NiMo [P4/mmm] by PBE => lowest optical phonon at the zone centre (negative if imaginary) 174.8 cm⁻¹
delta′-NbN, under uniaxial strain of +2.4% in the [0001] direction, other dimensions fixed by PET-MAD-S 1.6 (machine-learned potential) => lowest optical phonon at the zone centre (negative if imaginary) 174.6 cm⁻¹
InGaNSb [Pmm2] by PBE => lowest optical phonon at the zone centre (negative if imaginary) 77.47 cm⁻¹
MgPbS<sub>2</sub> [Pmmn] by PBEsol => lowest optical phonon at the zone centre (negative if imaginary) -75.44 cm⁻¹, mean electronic relative permittivity 9.608, long-wavelength refractive index (mean over directions) 3.100
TiGeO<sub>4</sub> [Cmmm] by PBE+U => lowest optical phonon at the zone centre (negative if imaginary) 150.4 cm⁻¹
NbW<sub>5</sub> [Cmmm] by PBEsol => lowest optical phonon at the zone centre (negative if imaginary) 63.08 cm⁻¹
PtPdSi [P-62m], -0.5% biaxial strain in the (0001) plane by PBE => lowest optical phonon at the zone centre (negative if imaginary) 50.17 cm⁻¹
InGa3Te2Se2 [P3m1], -1.6% biaxial strain in the (0001) plane by SevenNet-0+D3(BJ) (machine-learned potential) => lowest optical phonon at the zone centre (negative if imaginary) 14.79 cm⁻¹
Y2Sc3N5 [I4/mmm] by MACE-MPA-0 (machine-learned potential) => lowest optical phonon at the zone centre (negative if imaginary) 123.7 cm⁻¹
B1 InN, uniaxial [001] strain of -1.6% by MACE-MPA-0 (machine-learned potential) => lowest optical phonon at the zone centre (negative if imaginary) 185.2 cm⁻¹
KCuAgI3 [Pmm2] by PET-MAD-S 1.6 (machine-learned potential) => lowest optical phonon at the zone centre (negative if imaginary) 25.84 cm⁻¹
ordered AlP<sub>0.25</sub>As<sub>0.25</sub>Sb<sub>0.5</sub> [R3m] by SevenNet-l3i5 (machine-learned potential) => lowest optical phonon at the zone centre (negative if imaginary) 47.99 cm⁻¹
ordered Ba<sub>0.5</sub>Sr<sub>0.5</sub>VO<sub>3</sub> [Fm-3m] by PET-OMat-S (machine-learned potential) => lowest optical phonon at the zone centre (negative if imaginary) -680.5 cm⁻¹
ordered Hg<sub>0.5</sub>Zn<sub>0.5</sub>Se<sub>0.5</sub>Te<sub>0.5</sub> [R3m] by PBEsol+D3(BJ) => lowest optical phonon at the zone centre (negative if imaginary) 26.23 cm⁻¹
MgSc<sub>2</sub>GeO<sub>6</sub> [P2<sub>1</sub>/c], at 10 gigapascals by r2SCAN => lowest optical phonon at the zone centre (negative if imaginary) 118.2 cm⁻¹, mean electronic relative permittivity 4.215, long-wavelength refractive index (mean over directions) 2.053
Nb<sub>2</sub>Ru<sub>3</sub>Ag [R-3m] by PET-OMat-S (machine-learned potential) => lowest optical phonon at the zone centre (negative if imaginary) -85.23 cm⁻¹
TaNbAl6 [Cmmm], -2.25% biaxial strain in the (010) plane by PBEsol => lowest optical phonon at the zone centre (negative if imaginary) 149.8 cm⁻¹
ordered WSe<sub>1.5</sub>S<sub>0.5</sub>, two-dimensional crystal, in-plane strain: +1%, biaxial by GFN1-xTB (tight binding) => lowest optical phonon at the zone centre (negative if imaginary) 88.08 cm⁻¹
PdNiGe<sub>2</sub> [Pmn2<sub>1</sub>] by PBEsol => lowest optical phonon at the zone centre (negative if imaginary) 85.14 cm⁻¹
La2PbHfO6 [R-3] by PBEsol => lowest optical phonon at the zone centre (negative if imaginary) 77.32 cm⁻¹, mean electronic relative permittivity 5.234, long-wavelength refractive index (mean over directions) 2.288, birefringence (extraordinary less ordinary index) -0.128
Al<sub>3</sub>Sn [Pm-3n], keeping the Zr<sub>3</sub>Sn lattice by PBEsol => lowest optical phonon at the zone centre (negative if imaginary) -48.02 cm⁻¹
TiW [Cmmm], +1% (001) biaxial strain by PBEsol => lowest optical phonon at the zone centre (negative if imaginary) 152.9 cm⁻¹
SiPBr [Ima2] by PBE+D3(BJ) => lowest optical phonon at the zone centre (negative if imaginary) 79.70 cm⁻¹
tetragonal Pt<sub>2</sub>Si by vdW-DF (remark: doubtful: the differences between the cells may be largely numerical noise or rounding) => lowest optical phonon at the zone centre (negative if imaginary) 124.4 cm⁻¹